1. N(CH₃)₂(ads) on Mo(111), slab area 1.2 × 10⁻¹⁴ cm² per cell: RPBE//rev-vdW-DF2 (remark: a forced packing, past saturation) E_f/adsorbate (mean) at 6.7 per nm², gas references CH₄, NH₃ and H₂ 2.99 eV, E_f/adsorbate (mean) at 7.5 per nm², gas references CH₄, NH₃ and H₂ 3.59 eV
2. Sc–ligand bond scission on Al/Sc-terminated Al₃Sc(111) (Sc(cyclo[CCHCHCHCH])* → Sc* + cyclo[CCHCHCHCH]*): r²SCAN+rVV10//rev-vdW-DF2 (remark: this method puts whole depositions too far uphill) surface reaction energy ΔE, each adsorbate in its own cell 1.34 eV